Simulation summary

## CaSnSeS [Pmm2]
r2SCAN+rVV10 results
nearest-neighbour Sn–S distance: 2.75 angstrom
nearest-neighbour Ca–Se distance: 2.93 angstrom

## Na5AuSe12 [P21]
r2SCAN+rVV10 results
Se–Se nearest-neighbor distance: 2.36 angstrom
nearest-neighbour Au–Se distance: 2.51 angstrom
nearest-neighbour Na–Se distance: 2.82 angstrom